| Formula | Space group | System | observed | Functional | Remark | Result |
|---|---|---|---|---|---|---|
| Mo4S3Se5 | P3m1 | Nb at the Mo position (Nb_Mo) (site 2 of 4), 1 out of 12 | - | DFT-HSE06 | - | theoretical energy separation between the highest filled and lowest empty states 0.000 eV |
| PbSnTe2 | P4/mmm | (110) surface, 9.6 Å film | - | DFT-HSE06 | - | theoretical band-gap energy 0.7 eV |
| CdHgS2 | R3m | (11-20) surface, 4.1 Å film | - | HSE06@PBE | - | theoretical lowest direct band-gap energy E_dir 2.486 eV |
| BaCaHfZrO6 | I-4 | - | - | DFT-r2SCAN | - | theoretical band-gap energy 4.4 eV |
| TaNb3O10 | Pm | - | - | DFT-PBEsol | - | average distance from Ta to its 6 nearest neighbors 1.995 Å; average distance from Nb to its 6 nearest neighbors 2.000 Å |
| TiIrO4 (010) surface | Cmmm | 12.9 Å thick film | - | DFT-PBE | doubtful: it includes the strain energy of another functional's geometry | surface energy γ 0.8 J m⁻² |
| LiLa4CuO8 | Cmmm | neutral F interstitial (F_i), 28-site supercell | - | HSEsol | - | M_tot per cell 1 μB; largest on-site spin moment 0.167 μB |
| In3AlGa2N6 | P31m | - | - | rSCAN | - | harmonic average of the effective mass of holes over crystal directions 0.358 mₑ |
| Ta2NbC3 | P-3m1 | N at the C position (N_C) (next to 3 Nb and 3 Ta), 1 out of 12 | - | DFT-r2SCAN | doubtful: the k-mesh, or the interpolation on it, may be too coarse | N(E) within ~0.4 eV of EF 0.295 states/eV per atom |
| Ag3PS4 (100) surface | Pmn21 | 11.3 Å thick film | - | DFT-PBE | - | CBM depth below vacuum 3.8 eV |
| In (001) surface | Cmce | 5.1 Å thick film | bulk In (phase not stated): band gap = 0 eV (a metal, no gap) | DFT (LDA) | - | theoretical band-gap energy 0.0 eV |
| GaAlNP | Pmm2 | - | - | DFT-PBE | - | N(E) within ~0.4 eV of EF 0.050 states/eV per atom |
| Cs5Ca2As3 | I4/mmm | - | - | DFT-PBE | - | density 4.000 g/cc; mean nearest-neighbour distance 3.504 Å; cell length a 5.524 Å; lattice parameter c 26.38 Å; average distance from Cs to its 11 nearest neighbors 3.866 Å |
| AlInGaAs3 | Cc | - | - | r²SCAN+rVV10 | doubtful: it includes the strain energy of another functional's geometry | alloy formation enthalpy from the Imm2 parent compounds In2GaAs3 and Al2GaAs3 0.936 meV/atom |
| Hf2Zr3O10 | I4/mmm | - | - | rSCAN | - | theoretical maximum gap around the Fermi energy 3.852 eV; theoretical energy separation between the highest filled and lowest empty states 3.852 eV |
| In2AlAs3 (11-20) surface | P3m1 | 6.3 Å thick film | - | HSE06@PBE | - | E_vac − E_VBM 5.4 eV |